Simulation summary

| crystal | space group | method | remark | result | experimental value |
|---|---|---|---|---|---|
| zavaritskite (BiOF) | P4/nmm | DD-r²SCANH with spin-orbit coupling | - | theoretical E<sub>g</sub> 4.9 eV | band gap 3.4 eV |
| TlNdTe<sub>2</sub> | R-3m, no. 166 | DFT (PBE) | 4f levels left out | theoretical E<sub>g</sub> 0.7 eV | - |
| Rb3SrTlSn3 | Cmc21 | DFT (r2SCAN) | - | volume per atom 44 A^3/atom | - |
| K2Co(CO3)2 | P-1 | r²SCAN+rVV10 | - | elastic shear modulus 19 GPa; E-modulus 53 GPa | - |